* ScInN2 (Amm2): optB88-vdW theoretical band gap 0.78 eV
* rutile SnO2 (P42/mnm): PBEsol theoretical band gap 0.88 eV; vs experimental value: band gap = 3.6 eV (bulk)
* C5Hf2Si3 (Imm2): MVS theoretical band gap 0.00 eV
* GeV (P213), constrained to the RuGe lattice: rSCAN theoretical band gap 0.00 eV
* Mo2SeTe3 (Pm): vdW-DF2 theoretical band gap 0.00 eV
* Li3Ti3Ir3SnSi2 (Imm2): DSH theoretical band gap 1.80 eV
* Sc2Se3 (Pnma): PBE0 theoretical band gap 1.58 eV; vs experimental value: Sc2Se3 (Fddd): band gap = 2.13 eV
* CaNiRuSi2 (I-4m2): r²SCAN theoretical band gap 0.00 eV